Simulation summary

With LAK on r2SCAN geometries, we obtain for 4H-SiC (P63mc) doped with oxygen to 1.3×10²¹ cm⁻³ (2.78% of the silicon sites) (neutral dopants in a periodic supercell, hexagonal site with 4 C neighbours, lattice fixed at the undoped host's r2SCAN values, site symmetry m, without spin-orbit coupling) (remark: not checked against measurements; another form is close in energy, and other methods may prefer it) a shift on doping of the lowest level into which the valence band edge splits (minority spin) of -0.398 eV, a spectral weight of the lowest level into which the valence band edge splits (minority spin) of 10 %, a shift on doping of the second-lowest level into which the valence band edge splits (minority spin) of -0.116 eV, a spectral weight of the second-lowest level into which the valence band edge splits (minority spin) of 8 %, a shift on doping of the third-lowest level into which the valence band edge splits (minority spin) of 0.023 eV and a spectral weight of the third-lowest level into which the valence band edge splits (minority spin) of 39 %. Calculations on 4H-SiC (P63mc) doped with manganese to 1.3×10²¹ cm⁻³ (2.78% of the silicon sites) (ordered array of neutral impurities on quasi-cubic (k) sites, 4 nearest-neighbor C, pure host's r2SCAN lattice, local symmetry 3m, spin-orbit coupling neglected) with TASK on r2SCAN geometries (remark: not checked against measurements; another form is close in energy, and other methods may prefer it) yield a shift on doping of the lowest level into which the valence band edge splits (majority spin) of -0.130 eV, a spectral weight of the lowest level into which the valence band edge splits (majority spin) of 82 %, a shift on doping of the second-lowest level into which the valence band edge splits (majority spin) of 1.510 eV and a spectral weight of the second-lowest level into which the valence band edge splits (majority spin) of 13 %. With TASK on r2SCAN geometries, we obtain for InN in the P63mc structure containing 8.9×10²⁰ carbon impurities per cubic centimeter on 2.78% of the indium lattice positions (periodic array of neutral dopants, undoped r2SCAN lattice, site symmetry m, no SOC) (remark: not checked against measurements) a shift on doping of the lowest level into which the valence band edge splits of -0.120 eV, a spectral weight of the lowest level into which the valence band edge splits of 26 %, a shift on doping of the second-lowest level into which the valence band edge splits of 0.022 eV and a spectral weight of the second-lowest level into which the valence band edge splits of 42 %. With LAK on r2SCAN geometries, we obtain for cubic BN (F-43m) with Cd on 1.56% of the B sites (1.3×10²¹ cm⁻³) (periodic array of neutral dopants, at the undoped r2SCAN lattice, no spin-orbit coupling) (remark: not checked against measurements; the valence band edge is ill-defined) a shift on doping of the lowest level into which the valence band edge splits (majority spin) of -0.222 eV, a spectral weight of the lowest level into which the valence band edge splits (majority spin) of 71 %, a shift on doping of the second-lowest level into which the valence band edge splits (majority spin) of 0.580 eV and a spectral weight of the second-lowest level into which the valence band edge splits (majority spin) of 24 %. With r2SCAN, we obtain for InGaZnO4 (R3m) with Sb on 25% of the Ga sites (3.1×10²¹ cm⁻³) (crystal with Ga and Zn in separate layers, periodic array of neutral dopants, at the undoped r2SCAN lattice, site symmetry m, no spin-orbit coupling) (remark: not checked against measurements) a shift on doping of the lowest level into which the valence band edge splits of -0.143 eV, a spectral weight of the lowest level into which the valence band edge splits of 7 %, a shift on doping of the second-lowest level into which the valence band edge splits of -0.068 eV, a spectral weight of the second-lowest level into which the valence band edge splits of 36 %, a shift on doping of the third-lowest level into which the valence band edge splits of -0.002 eV and a spectral weight of the third-lowest level into which the valence band edge splits of 43 %. With r2SCAN, we obtain for tetragonal SnO2 (P42/mnm) with 2.08% of the O atoms replaced by I (1.1×10²¹ cm⁻³) (periodic array of neutral dopants, undoped r2SCAN lattice, site symmetry m, no SOC) (remark: not checked against measurements; another form is close in energy, and other methods may prefer it) a shift on doping of the lowest level into which the valence band edge splits of -0.146 eV, a spectral weight of the lowest level into which the valence band edge splits of 60 %, a shift on doping of the second-lowest level into which the valence band edge splits of 0.039 eV, a spectral weight of the second-lowest level into which the valence band edge splits of 13 %, a shift on doping of the third-lowest level into which the valence band edge splits of 0.225 eV and a spectral weight of the third-lowest level into which the valence band edge splits of 15 %. Calculations on GaP (F-43m) with a substitutional germanium concentration of 1.5×10²¹ cm⁻³ (6.25% of the phosphorus sublattice) (periodic neutral impurities, r2SCAN lattice of the undoped host, spin-orbit coupling neglected) with LAK on r2SCAN geometries (remark: not checked against measurements) yield a shift on doping of the lowest level into which the valence band edge splits of -0.669 eV, a spectral weight of the lowest level into which the valence band edge splits of 16 %, a shift on doping of the second-lowest level into which the valence band edge splits of 0.351 eV and a spectral weight of the second-lowest level into which the valence band edge splits of 82 %. Calculations on 3C-SiC (space group F-43m) doped with 3.0×10²¹ cm⁻³ Tl occupying 6.25% of the C sites (periodic neutral impurities, r2SCAN lattice of the undoped host, spin-orbit coupling neglected) with TASK on r2SCAN geometries (remark: not checked against measurements; the valence band edge is ill-defined) yield a shift on doping of the lowest level into which the valence band edge splits (majority spin) of -0.580 eV, a spectral weight of the lowest level into which the valence band edge splits (majority spin) of 68 %, a shift on doping of the second-lowest level into which the valence band edge splits (majority spin) of 2.185 eV and a spectral weight of the second-lowest level into which the valence band edge splits (majority spin) of 23 %. Calculations on GaAs (F-43m) with F on 6.25% of the As sites (1.4×10²¹ cm⁻³) (periodic array of neutral dopants, at the undoped r2SCAN lattice, site symmetry mm2, no spin-orbit coupling) with TASK on r2SCAN geometries (remark: not checked against measurements; the host is distorted throughout the cell) yield a shift on doping of the lowest level into which the valence band edge splits of -0.301 eV, a spectral weight of the lowest level into which the valence band edge splits of 48 %, a shift on doping of the second-lowest level into which the valence band edge splits of 0.048 eV and a spectral weight of the second-lowest level into which the valence band edge splits of 28 %. Calculations on HfS2 (P-3m1) with P on 5.56% of the S sites (1.7×10²¹ cm⁻³) (periodically doped bulk layered solid, neutral dopants, cell held at the pristine r2SCAN+rVV10 size and shape, no spin-orbit interaction) with r2SCAN on r2SCAN+rVV10 geometries (remark: not checked against measurements; its carriers are neither clearly free nor bound; the valence band edge is ill-defined) yield a shift on doping of the lowest level into which the valence band edge splits (minority spin) of -0.283 eV, a spectral weight of the lowest level into which the valence band edge splits (minority spin) of 31 %, a shift on doping of the second-lowest level into which the valence band edge splits (minority spin) of 0.420 eV and a spectral weight of the second-lowest level into which the valence band edge splits (minority spin) of 60 %. Calculations on 3C-SiC (space group F-43m) doped with 1.5×10²¹ cm⁻³ Pb occupying 3.12% of the Si sites (periodic neutral impurities, r2SCAN lattice of the undoped host, spin-orbit coupling neglected) with TASK on r2SCAN geometries (remark: not checked against measurements) yield a shift on doping of the lowest level into which the valence band edge splits of -0.679 eV, a spectral weight of the lowest level into which the valence band edge splits of 10 %, a shift on doping of the second-lowest level into which the valence band edge splits of 0.058 eV and a spectral weight of the second-lowest level into which the valence band edge splits of 86 %. With r2SCAN on r2SCAN+rVV10 geometries, we obtain for 2H-MoS2 (space group P63/mmc) with Ge replacing 2.08% of the S atoms (7.7×10²⁰ cm⁻³) (periodically doped bulk layered solid, neutral dopants, cell held at the pristine r2SCAN+rVV10 size and shape, no spin-orbit interaction) (remark: not checked against measurements; the valence band edge is ill-defined) a shift on doping of the lowest level into which the valence band edge splits of -0.231 eV, a spectral weight of the lowest level into which the valence band edge splits of 40 %, a shift on doping of the second-lowest level into which the valence band edge splits of 0.289 eV and a spectral weight of the second-lowest level into which the valence band edge splits of 57 %. With TASK on r2SCAN geometries, we obtain for 3C-SiC (F-43m) with V on 3.12% of the C sites (1.5×10²¹ cm⁻³) (periodic array of neutral dopants, at the undoped r2SCAN lattice, site symmetry 3m, no spin-orbit coupling) (remark: not checked against measurements; the valence band edge is ill-defined) a shift on doping of the lowest level into which the valence band edge splits (majority spin) of -0.360 eV, a spectral weight of the lowest level into which the valence band edge splits (majority spin) of 36 %, a shift on doping of the second-lowest level into which the valence band edge splits (majority spin) of -0.310 eV, a spectral weight of the second-lowest level into which the valence band edge splits (majority spin) of 26 %, a shift on doping of the third-lowest level into which the valence band edge splits (majority spin) of 0.453 eV and a spectral weight of the third-lowest level into which the valence band edge splits (majority spin) of 25 %. With HSE06 on r2SCAN geometries, we obtain for GaAs (F-43m) with F on 3.12% of the As sites (6.9×10²⁰ cm⁻³) (non-SOC calculation, ordered array of charge-neutral dopants, local symmetry C_2v, undoped lattice constants from r2SCAN) (remark: not checked against measurements) a shift on doping of the lowest level into which the valence band edge splits of -0.135 eV, a spectral weight of the lowest level into which the valence band edge splits of 57 %, a shift on doping of the second-lowest level into which the valence band edge splits of 0.002 eV and a spectral weight of the second-lowest level into which the valence band edge splits of 30 %. Calculations on Zn2SnO4 (P4122) with Mo at 1.5×10²¹ cm⁻³ on 12.5% of Sn sites (periodic neutral impurities, r2SCAN lattice of the undoped host, spin-orbit coupling neglected) with HSE06 on r2SCAN geometries (remark: not checked against measurements) yield a shift on doping of the lowest level into which the valence band edge splits (majority spin) of -0.092 eV, a spectral weight of the lowest level into which the valence band edge splits (majority spin) of 19 %, a shift on doping of the second-lowest level into which the valence band edge splits (majority spin) of 0.002 eV and a spectral weight of the second-lowest level into which the valence band edge splits (majority spin) of 77 %. With TASK on r2SCAN geometries, we obtain for InP (F-43m) with Sn on 3.12% of the P sites (6.1×10²⁰ cm⁻³) (periodic array of neutral dopants, at the undoped r2SCAN+rVV10 lattice, no spin-orbit coupling) (remark: not checked against measurements; its carriers are neither clearly free nor bound; the valence band edge is ill-defined) a shift on doping of the lowest level into which the valence band edge splits (minority spin) of -0.341 eV, a spectral weight of the lowest level into which the valence band edge splits (minority spin) of 39 %, a shift on doping of the second-lowest level into which the valence band edge splits (minority spin) of 0.382 eV and a spectral weight of the second-lowest level into which the valence band edge splits (minority spin) of 59 %. Calculations on Zn-doped cubic BN (F-43m) with 6.25% of the B sites substituted (5.3×10²¹ cm⁻³) (periodic neutral impurities, r2SCAN lattice of the undoped host, spin-orbit coupling neglected) with LAK on r2SCAN geometries (remark: not checked against measurements; its carriers are neither clearly free nor bound; the valence band edge is ill-defined) yield a shift on doping of the lowest level into which the valence band edge splits of -0.967 eV, a spectral weight of the lowest level into which the valence band edge splits of 31 %, a shift on doping of the second-lowest level into which the valence band edge splits of 0.567 eV and a spectral weight of the second-lowest level into which the valence band edge splits of 59 %. With HSE06 on r2SCAN+rVV10 geometries, we obtain for 2H-MoS2 (space group P63/mmc) with Os replacing 4.17% of the Mo atoms (7.7×10²⁰ cm⁻³) (no SOC, bulk layered, periodic neutral dopants at the undoped r2SCAN+rVV10 lattice constants, mm2 site) (remark: not checked against measurements; the valence band edge is ill-defined) a shift on doping of the lowest level into which the valence band edge splits of -0.102 eV, a spectral weight of the lowest level into which the valence band edge splits of 76 %, a shift on doping of the second-lowest level into which the valence band edge splits of 0.133 eV and a spectral weight of the second-lowest level into which the valence band edge splits of 21 %. With LAK on r2SCAN+rVV10 geometries, we obtain for 2H-MoTe2 (P63/mmc) with Hf on 4.17% of the Mo sites (5.4×10²⁰ cm⁻³) (bulk layered crystal, periodic array of neutral dopants, at the undoped r2SCAN+rVV10 lattice, site symmetry mm2, no spin-orbit coupling) (remark: not checked against measurements; another form is close in energy, and other methods may prefer it) a shift on doping of the lowest level into which the valence band edge splits (minority spin) of -0.307 eV, a spectral weight of the lowest level into which the valence band edge splits (minority spin) of 16 %, a shift on doping of the second-lowest level into which the valence band edge splits (minority spin) of -0.147 eV, a spectral weight of the second-lowest level into which the valence band edge splits (minority spin) of 9 %, a shift on doping of the third-lowest level into which the valence band edge splits (minority spin) of 0.033 eV and a spectral weight of the third-lowest level into which the valence band edge splits (minority spin) of 34 %. With r2SCAN, we obtain for 3C-SiC (space group F-43m) doped with 1.5×10²¹ cm⁻³ Mn occupying 3.12% of the Si sites (periodic neutral impurities, r2SCAN lattice of the undoped host, spin-orbit coupling neglected) (remark: not checked against measurements) a shift on doping of the lowest level into which the valence band edge splits (majority spin) of -0.182 eV, a spectral weight of the lowest level into which the valence band edge splits (majority spin) of 82 %, a shift on doping of the second-lowest level into which the valence band edge splits (majority spin) of 1.349 eV and a spectral weight of the second-lowest level into which the valence band edge splits (majority spin) of 10 %. Calculations on HfS2 (P-3m1) with As on 5.56% of the S sites (1.7×10²¹ cm⁻³) (bulk layered crystal, periodic array of neutral dopants, at the undoped r2SCAN+rVV10 lattice, no spin-orbit coupling) with HSE06 on r2SCAN+rVV10 geometries (remark: not checked against measurements; the valence band edge is ill-defined) yield a shift on doping of the lowest level into which the valence band edge splits (minority spin) of -0.239 eV, a spectral weight of the lowest level into which the valence band edge splits (minority spin) of 54 %, a shift on doping of the second-lowest level into which the valence band edge splits (minority spin) of 0.124 eV, a spectral weight of the second-lowest level into which the valence band edge splits (minority spin) of 8 %, a shift on doping of the third-lowest level into which the valence band edge splits (minority spin) of 1.307 eV and a spectral weight of the third-lowest level into which the valence band edge splits (minority spin) of 33 %. With TASK on r2SCAN geometries, we obtain for diamond (Fd-3m) with 1.56% of the C atoms replaced by Bi (2.8×10²¹ cm⁻³) (periodic neutral impurities, r2SCAN lattice of the undoped host, spin-orbit coupling neglected) (remark: not checked against measurements; its carriers are neither clearly free nor bound) a shift on doping of the lowest level into which the valence band edge splits of -1.513 eV, a spectral weight of the lowest level into which the valence band edge splits of 16 %, a shift on doping of the second-lowest level into which the valence band edge splits of 0.298 eV and a spectral weight of the second-lowest level into which the valence band edge splits of 78 %. Calculations on diamond (Fd-3m) with 0.781% of the C atoms replaced by Sn (1.4×10²¹ cm⁻³) (periodic neutral impurities, r2SCAN lattice of the undoped host, spin-orbit coupling neglected) with r2SCAN (remark: not checked against measurements) yield a shift on doping of the lowest level into which the valence band edge splits of -0.569 eV, a spectral weight of the lowest level into which the valence band edge splits of 38 %, a shift on doping of the second-lowest level into which the valence band edge splits of 0.415 eV and a spectral weight of the second-lowest level into which the valence band edge splits of 59 %. Calculations on ZnO (P63mc) with Mn on 6.25% of the Zn sites (2.6×10²¹ cm⁻³) (periodic array of neutral dopants, at the undoped r2SCAN lattice, no spin-orbit coupling) with LAK on r2SCAN geometries (remark: not checked against measurements; the valence band edge is ill-defined) yield a shift on doping of the lowest level into which the valence band edge splits (majority spin) of -0.117 eV, a spectral weight of the lowest level into which the valence band edge splits (majority spin) of 69 %, a shift on doping of the second-lowest level into which the valence band edge splits (majority spin) of 1.119 eV and a spectral weight of the second-lowest level into which the valence band edge splits (majority spin) of 22 %. Calculations on diamond (Fd-3m) with 1.56% of the C atoms replaced by Sb (2.8×10²¹ cm⁻³) (periodic neutral impurities, r2SCAN lattice of the undoped host, spin-orbit coupling neglected) with LAK on r2SCAN geometries (remark: not checked against measurements) yield a shift on doping of the lowest level into which the valence band edge splits of -1.742 eV, a spectral weight of the lowest level into which the valence band edge splits of 8 %, a shift on doping of the second-lowest level into which the valence band edge splits of 0.169 eV and a spectral weight of the second-lowest level into which the valence band edge splits of 88 %. Calculations on 4H-SiC (P63mc) doped with lead to 1.3×10²¹ cm⁻³ (2.78% of the carbon sites) (periodic neutral impurity centers of 3m symmetry, hexagonal site with a first shell of 4 Si, pristine r2SCAN lattice vectors, non-SOC calculation) with TASK on r2SCAN geometries (remark: not checked against measurements; another form is close in energy, and other methods may prefer it) yield a shift on doping of the lowest level into which the valence band edge splits of -0.215 eV, a spectral weight of the lowest level into which the valence band edge splits of 78 %, a shift on doping of the second-lowest level into which the valence band edge splits of 1.673 eV and a spectral weight of the second-lowest level into which the valence band edge splits of 15 %. Calculations on diamond (Fd-3m) with 3.12% of the C atoms replaced by Ga (5.5×10²¹ cm⁻³) (periodic neutral impurities, r2SCAN lattice of the undoped host, spin-orbit coupling neglected) with HSE06 on r2SCAN geometries (remark: not checked against measurements; its carriers are neither clearly free nor bound; the valence band edge is ill-defined) yield a shift on doping of the lowest level into which the valence band edge splits of -1.507 eV, a spectral weight of the lowest level into which the valence band edge splits of 30 %, a shift on doping of the second-lowest level into which the valence band edge splits of 1.133 eV and a spectral weight of the second-lowest level into which the valence band edge splits of 63 %. With r2SCAN, we obtain for crystalline silicon (Fd-3m) with 7.7×10²⁰ cm⁻³ of zinc impurities occupying 1.56% of the lattice sites (periodic neutral impurities, r2SCAN lattice of the undoped host, spin-orbit coupling neglected) (remark: not checked against measurements) a shift on doping of the lowest level into which the valence band edge splits of -0.522 eV, a spectral weight of the lowest level into which the valence band edge splits of 23 %, a shift on doping of the second-lowest level into which the valence band edge splits of 0.309 eV and a spectral weight of the second-lowest level into which the valence band edge splits of 76 %. With HSE06 on r2SCAN geometries, we obtain for BAs (F-43m) with Zn on 6.25% of the B sites (2.3×10²¹ cm⁻³) (periodic array of neutral dopants, at the undoped r2SCAN lattice, no spin-orbit coupling) (remark: not checked against measurements) a shift on doping of the lowest level into which the valence band edge splits of -1.291 eV, a spectral weight of the lowest level into which the valence band edge splits of 14 %, a shift on doping of the second-lowest level into which the valence band edge splits of 0.474 eV and a spectral weight of the second-lowest level into which the valence band edge splits of 82 %. Calculations on O-substituted Si (Fd-3m, dopant site fraction 3.12%, dopant density 1.5×10²¹ cm⁻³) (non-SOC calculation, ordered array of charge-neutral dopants, local symmetry C_2v, undoped lattice constants from r2SCAN) with LAK on r2SCAN geometries (remark: not checked against measurements; the host is distorted throughout the cell) yield a shift on doping of the lowest level into which the valence band edge splits of -0.299 eV, a spectral weight of the lowest level into which the valence band edge splits of 43 %, a shift on doping of the second-lowest level into which the valence band edge splits of 0.144 eV, a spectral weight of the second-lowest level into which the valence band edge splits of 29 %, a shift on doping of the third-lowest level into which the valence band edge splits of 1.171 eV and a spectral weight of the third-lowest level into which the valence band edge splits of 12 %. With r2SCAN, we obtain for wurtzite CdSe (P63mc) with Al on 1.39% of the Cd sites (2.4×10²⁰ cm⁻³) (periodic array of neutral dopants, at the undoped r2SCAN+rVV10 lattice, no spin-orbit coupling) (remark: not checked against measurements) a shift on doping of the lowest level into which the valence band edge splits of -0.265 eV, a spectral weight of the lowest level into which the valence band edge splits of 9 %, a shift on doping of the second-lowest level into which the valence band edge splits of -0.004 eV and a spectral weight of the second-lowest level into which the valence band edge splits of 89 %.